First-principles data

## Mg7NiSc16O32(100) surface (space group P-43m)
DFT-r2SCAN results
remark: may be polar
surface energy: 1.8 J/m2

## kesterite Cu2ZnSiTe4(101) surface
r2SCAN+rVV10 results
surface energy: 0.5 J/m2

## ScVB4 (space group P6/mmm), (0001) surface
DFT-PBEsol results
surface energy: 3.5 J/m2

## alacranite (As8S9), (011)-oriented surface
r2SCAN+rVV10 results
surface energy: 0.2 J/m2

## BaAg2In2 (space group Pnma), (111) surface
DFT-r2SCAN results
surface energy: 0.7 J/m2

## La2Pd5Cu5 (space group Pmmm), (012) surface
DFT-r2SCAN results
surface energy: 1.5 J/m2

## Ba3Ta2O8 (space group R-3m), (11-20) surface
DFT-r2SCAN results
surface energy: 0.7 J/m2

## Zr4HO(101) surface (space group I4_1md)
DFT-r2SCAN results
surface energy: 1.7 J/m2

## TaNbO5(201) surface (space group Pnma)
DFT-r2SCAN results
surface energy: 0.6 J/m2

## Li2SiTe3(111) surface (space group Cc)
DFT-r2SCAN results
surface energy: 0.3 J/m2

## Ti3Nb13(100) surface (space group Pm-3m)
DFT-r2SCAN results
surface energy: 2.2 J/m2

## Ag24VSb7S32 (space group Cm), (11-1) surface
DFT-r2SCAN results
surface energy: 0.3 J/m2

## Ag2Te2Se(10-1) surface (space group R-3m)
r2SCAN+rVV10 results
surface energy: 0.4 J/m2

## ScGa7Se20(001) surface (space group Cm)
r2SCAN+rVV10 results
surface energy: 0.2 J/m2

## CdC6H9N9·3H2O (space group Cc), (20-1) surface
r2SCAN+rVV10 results
surface energy: 0.2 J/m2

## AuSi29N40(011) surface (space group P1)
DFT-r2SCAN results
surface energy: 2.3 J/m2